{"compound": "cadmium(II) selenide (CdSe)", "space_group": "F-43m", "system": "CTB on (111), ortho-twin", "method": "LDA on r2SCAN geometries", "remark": "not checked against measurements", "fault energy [mJ/m²]": 3.0}